DFT results

compound; space group; case; theory; remark; result
O2Ti; P4_2/mnm; rutile-type structure, in shear on (001) along [010], other stresses relaxed; RPBE; "the same calculation in r2SCAN missed its lab check; in r2SCAN an instability sets in before the peak"; ideal shear strength (first maximum of the true stress) 31.1 GPa
reaction NiCp2* → Ni(cyclo[CCHCHCHCH])(Cp)* + H* on Ni/Si-terminated NiSi(111) precovered with 2.6 N(CH3)2 per nm²; -; 1.54 nm² cell; harmonic transition-state theory on r²SCAN+rVV10//rev-vdW-DF2; "the same calculation in rev-vdW-DF2 missed its lab check on clean surfaces' barriers; may be too fast, as any rise to the separated fragments isn't counted"; "log₁₀ of the forward rate constant k_f (s⁻¹) at 200 °C 9.3; log₁₀ of the forward rate constant k_f (s⁻¹) at 300 °C 10.1; log₁₀ of the forward rate constant k_f (s⁻¹) at 400 °C 10.7"
clean (001)-oriented C54 TiSi2 surface; -; C atom (bonded to 2 H, and to 2 Si and Ti of the surface) of intact adsorbed CH2, coverage 0.64 per nm²; r²SCAN ΔSCF on r²SCAN+rVV10 geometries; "its lab check passed, but had no case like this; the thin slab distorts; the surface is metastable, as it has a lower form"; C 1s core-level binding energy (CLBE, Fermi-level reference, aligned to one measured peak) 284.38 eV
the reaction Al(N(CH3)2)* → Al* + N(CH3)2* on Al/Ru-terminated RuAl(110); -; -; r²SCAN+rVV10//rev-vdW-DF2; "this method puts whole depositions too far uphill; the slab's lower magnetic state isn't used"; reaction energy with each species adsorbed separately 0.40 eV
an O vacancy near the interface of orthorhombic HfO2(100) on amorphous Al2O3; -; 5.8 Å into the orthorhombic HfO2 from interface 2, at a site bonded to 3 Hf; r2SCAN; "one site in one model; a metastable level in HSE06; the same calculation in HSE06 missed its lab check"; "(0/-1) charge transition level above the VBM of orthorhombic HfO2 4.57 eV; (-1/-2) charge transition level above the VBM of orthorhombic HfO2 4.54 eV"
ring adsorbate cyclo[CH2CH2CH2CH2CH2CH2CH2CH2] on θ-CuAl2(101) (Al/Cu-terminated); -; -; r²SCAN+rVV10//rev-vdW-DF2; the same calculation in rev-vdW-DF2 missed its lab check on binding energies; "ΔG_ads (harmonic approximation, 200 °C, 10 Pa) 0.71 eV; ΔG_ads (harmonic approximation, 300 °C, 10 Pa) 0.95 eV; ΔG_ads (harmonic approximation, 400 °C, 10 Pa) 1.19 eV"
reactant-side complex (gas-phase protolysis, RuCl2(CO)3 + CH3OH → Ru(CH3O)Cl(CO)3 + HCl); -; singlet; PBE0-D3(BJ)//ωB97X-D3(BJ); not checked against measurements; relative enthalpy ΔH at 298 K (isolated reactants taken as zero) -112.7 kJ mol⁻¹
MoP; P-6m2; one O atom captured by the P monovacancy, O next to 3 Mo; r2SCAN; -; "d_min(O-Mo) 2.08 angstrom; distance from O to the nearest ideal P lattice site (vacant) 0.56 angstrom"
amorphous Hf2Si2O5N2; -; reaction Si-O + H2 → Si-H + H-O of one molecule with one Si-O bond, lowest found in a search over such bonds; rev-vdW-DF2 on r²SCAN+rVV10 geometries; "the same calculation in r2SCAN+rVV10 missed its lab check on reaction energies; a learned potential made the glass; the search is unsure in glasses with a metal"; E(product) − E(empty glass) − E(free molecule) 0.02 eV
a-InZnO (In:Zn = 1:2); -; "Zn atom (bonded to 4 O; 3.94 Å from the defect) at an O vacancy (charge 0; the missing O was bonded to 1 In and 3 Zn; nearest metals Zn at 1.5 Å, Zn at 1.7 Å, Zn at 1.8 Å, In at 2.8 Å and In at 2.9 Å)"; LAK on r²SCAN geometries; "such values missed their lab check; a learned potential made the glass"; ⁶⁷Zn quadrupolar coupling constant C_Q 23.4 MHz
a-GeS2; -; reaction S-S + CH3OH → S-OCH3 + H-S of one molecule with one S-S bond, at one 2.05 Å bond picked as typical, with the attacked S bonded to 1 S and 1 Ge, and the leaving S to 1 S and 1 Ge at an angle of 101° to the bond; r²SCAN+rVV10; "barely checked against measurements; a learned potential made the glass; probably about 0.2 eV too low, to judge by coupled cluster on molecules; the highest of 2 saddles"; "transition-state energy relative to the gas-phase molecule and pristine glass 2.42 eV; activation energy E_a from the lowest-energy pre-reaction state at the bond 2.71 eV"
the reaction Ir(C2H4)2(Cp)* → Ir(C2H4)2* + (Cp)* on Ir(111) precovered with 5.6 CO per nm²; -; 1.61 nm² cell; optB88-vdW//rev-vdW-DF2; "the same calculation in rev-vdW-DF2 missed its lab check on clean surfaces' barriers; the clean surface's value is doubtful; DFT didn't follow the whole path"; TS energy shift, covered minus clean surface, gas-referenced 0.24 eV
sapphire (Al2O3); -; Os dopant on an Al site (OsAl), charge +1, spin 1, about C1 symmetry, nucleus: Os with 6 O at 1.94 to 2.02 Å, part of the defect and with the most spin; DD-PBE0 on HSE06 geometries; not fully relaxed; local spin population from Voronoi analysis 1.519 electrons
a-InZnO (In:Zn = 1:5); -; Zn atom (bonded to 4 O at 1.93 to 1.99 Å), defect-free, quenched sample 3; LAK on r²SCAN geometries; "such values missed their lab check; a learned potential made the glass"; ⁶⁷Zn quadrupolar coupling constant C_Q -13.7 MHz
CH3CH* → CH2CH* + H* on D0₂₃-ZrAl3(110), Al-terminated; -; -; harmonic transition-state theory on rev-vdW-DF2; this method missed its lab check on barriers; "log₁₀ of the forward rate constant k_f (s⁻¹) at 200 °C 0.8; log₁₀ of the forward rate constant k_f (s⁻¹) at 300 °C 2.9; log₁₀ of the forward rate constant k_f (s⁻¹) at 400 °C 4.4; log10 of the reverse rate constant in s⁻¹ at 300 °C, per site at unit coverages 6.2"
carbon interstitial at the coincident-site interface joining IrAl(110) to the O-terminated α-quartz-type SiO2(0001) face; -; one solute atom per 1.27 nm², matched at 10:6 surface cells, rotated by 0°, SiO2 strained by 1.4% and -0.6%; PBEsol; "the same calculation in r2SCAN missed its lab check; an idealized interface, with no sites tried inside the SiO2; the partner has distorted; the conductor would break within itself first; the fracture surfaces are metastable; the bare oxygen-rich face may have a lower form"; Rice-Wang ΔW_sep per solute, solute retained on the cleaved IrAl surface (< 0 embrittling) 0.88 eV